Calculated properties

Sn:ZrO2 in the antipolar Pbca phase, 12.5 cation% Sn, no applied stress, one SQS realization with cell contents Zr28Sn4O64
functional: r2SCAN+rVV10
cell volume per cation: 33.52 Å³

gaseous Si(SiCl3)Cl, name: chloro(trichlorosilyl)silicon
functional: binary-encounter-Bethe (BEB) theory on Hartree-Fock orbitals with an ωB97M-V threshold
remark: not checked against measurements
rate coefficient for ionization by electron impact (Maxwell–Boltzmann distribution, k_BT_e = 2 eV): 4.8e-16 m³/s
rate coefficient for ionization by electron impact (Maxwell–Boltzmann distribution, k_BT_e = 3 eV): 3.8e-15 m³/s
rate coefficient for ionization by electron impact (Maxwell–Boltzmann distribution, k_BT_e = 5 eV): 2.5e-14 m³/s
rate coefficient for ionization by electron impact (Maxwell–Boltzmann distribution, k_BT_e = 10 eV): 1.3e-13 m³/s

Hf2CuSb3 (P-4m2), r2SCAN structure
functional: r2SCAN + Boltzmann transport with a constant mean free path
remark: this method missed its lab check; a component's sign depends on the scattering that is assumed; the bands' parts of the mean Hall coefficient nearly cancel, so unequal scattering could change even its sign; so anisotropic that a polycrystal's value can lie far from the mean
ordinary R_H (B ∥ a, B → 0, 295 K): -1.29 ×10⁻¹⁰ m³/C
normal Hall coefficient at 295 K in a weak magnetic field parallel to c (negative for n-type conduction): 2.95 ×10⁻¹⁰ m³/C
295 K ordinary Hall coeff. (low field, avg. over directions, − for electrons, + for holes): 0.126 ×10⁻¹⁰ m³/C

C-covered CoSi(100) surface with Co/Si termination (atomic C adlayer), 1.17 nm² of surface per periodic cell
functional: optB88-vdW//rev-vdW-DF2
remark: not checked against measurements; the surface itself rearranges
mean formation energy per adsorbate at 0.9 per nm², against CH4(g) and H2(g): 2.52 eV
mean formation energy per adsorbate at 3.4 per nm², against CH4(g) and H2(g): 2.51 eV
mean formation energy per adsorbate at 5.1 per nm², against CH4(g) and H2(g): 2.52 eV
mean formation energy per adsorbate at 6.8 per nm², against CH4(g) and H2(g): 2.52 eV
mean formation energy per adsorbate at 8.5 per nm², against CH4(g) and H2(g): 2.58 eV

TiN(111) slab capped by a complete layer of NH in place of the next N plane, Mo atom (in ClMoO2; bonded to 2 O and Cl, and to N of the surface) of the adsorbed product of the step N-H* + MoO2Cl2 → N-MoO2Cl* + HCl, at a coverage of 1.08/nm²
functional: r2SCAN+rVV10
remark: an idealized termination; the product may have lower forms
bond length d(Mo-O): 1.71 Å
bond length d(Mo-Cl): 2.31 Å
Mo–N(surf) bond length: 1.86 Å
height along the surface normal, measured from the adsorbate-free slab's topmost heavy atom: 2.0 Å

Pca2₁ HfO2 with 6.25% V on cation sites and 3.12% N on anion sites, stress-free, one Hf30V2O62N2 SQS, monodomain, 1 = long axis, 3 = polarization direction with fluorite as the nonpolar reference
functional: HSE06
remark: not checked against measurements
piezoelectric tensor element e33: -1.43 C/m²
piezoelectric tensor element e31: -2.79 C/m²
piezoelectric tensor element e32: -1.66 C/m²
piezoelectric tensor element e15: -0.56 C/m²
piezoelectric tensor element e24: 0.51 C/m²

loss of H⁻ from TaHCl2 on gas-phase electron attachment to leave neutral TaCl2
functional: ωB97M-V//ωB97X-D3(BJ)
remark: not checked against measurements; a ground state's spin is unsure
E_th (thermochemical, 0 K): 2.39 eV

Al2O3 (R-3c), α-Al2O3 structure type, shear plane (0001), shear direction [1-100], other σ_ij = 0
functional: RPBE
remark: not checked against measurements
shear strain (engineering) at peak stress: 16.3 %

silicon-rich hydrogenated amorphous silicon nitride (SiN:H) with 13% H (modelled as Si52N56H16), reaction Si-Si + H2O → Si-OH + H-Si of one molecule with one Si-Si bond, at one 2.37 Å bond picked for a low product, with the attacked Si bonded to 3 N and 1 Si, and the leaving Si to 3 N and 1 Si at angles of 98°, 98° and 117° to the bond
functional: r2SCAN+rVV10
remark: this method missed its lab check on reaction energies; the glass is a bond-switching model
reaction energy ΔE referenced to the isolated molecule and the bare glass, negative if favorable: -3.05 eV

4H-SiC, Cl-for-C substitution complexed with H at an interstitial site, 4H polytype, charge +1, spin 1/2, on the quasi-cubic site of C, about C1 symmetry, nucleus: C with 4 Si at 1.83 to 1.90 Å, 1.83 Å from the atom with the most spin
functional: PBEsol on HSE06 geometries
isotropic HFCC for ¹³C: 32.0 MHz
¹³C anisotropic hyperfine parameter b (A∥ = a + 2b): 1.51 MHz
atomic spin population (Voronoi partitioning): 0.030 electrons

zinc blende GaAs, Pt-for-Ga substitution, spin magnetic moments of 1 and 0 μB in charge states 0 and -1, respectively
functional: HSE06
remark: the spin is unsure
(0/−) thermodynamic transition level above the valence band edge: 0.70 eV
(0/−) thermodynamic transition level below the conduction band edge: 0.65 eV

splitting of surface-bound OH into adsorbed hydrogen and oxygen atoms on Si-terminated Mo5Si3(110)
functional: harmonic transition-state theory on r2SCAN+rVV10//rev-vdW-DF2
remark: the same calculation in rev-vdW-DF2 missed its lab check on barriers
log10 of the forward rate constant in s⁻¹ at 200 °C: 3.3
log10 of the forward rate constant in s⁻¹ at 300 °C: 5.0
log10 of the forward rate constant in s⁻¹ at 400 °C: 6.1
log10(k_rev/s⁻¹) at 300 °C, per site at unit coverages: -2.3